First-principles data

| compound | case | method | remark | C_Q(⁶⁷Zn) [MHz] |
|---|---|---|---|---|
| InGaZnO4 (amorphous, low density, 4.75 g/cm³) | Zn atom (bonded to 3 O; 3.25 Å from the defect) at an O vacancy holding one H (charge +1; as H on metal; the missing O was bonded to 2 In and 1 Zn; nearest metals In at 1.7 Å, In at 2.4 Å, Ga at 3.1 Å, Zn at 3.3 Å and In at 3.6 Å) | HSE06 on r2SCAN geometries | such values missed their lab check; a learned potential made the glass | 57.7 |